DFT results

Task: estimate the PBE result for a neutral S vacancy (site 1 of 2) in Hf2SSeTe2 (space group Cm) (24-atom cell).
Answer: electronic DOS in a window of about ±0.4 eV centered on the Fermi energy 0.384 states/eV per atom

Task: estimate the PBEsol result for the neutral H interstitial in Ti8Si7Ge (space group C2/m) (32-atom cell).
Answer: electronic DOS in a window of about ±0.4 eV centered on the Fermi energy 0.577 states/eV per atom

Q: What does LDA give for PtInAl (space group F-43m) (remark: doubtful)?
A: The electronic DOS in a window of about ±0.4 eV centered on the Fermi energy is 0.423 states/eV per atom.

Task: estimate the r2SCAN result for In on the Sn site in A15 niobium-tin (space group Pm-3n) (1 in 8).
Answer: electronic DOS in a window of about ±0.4 eV centered on the Fermi energy 1.125 states/eV per atom